Simulation summary

Experiment gives HfO2 (phase not stated) an electron affinity of 2.5 eV. With DFT (PBEsol), we obtain for the (001) surface of monoclinic HfO2 [P21/c] (5.2 Å film) an electron affinity of 2.9 eV. With DFT (PBE), we obtain for Pd₃PtSe₄S₄ [P1̄, no. 2] (remark: doubtful: it relaxed to a cell whose proportions differ from the given one's by over 8%) an E_form of -0.3 eV atom⁻¹.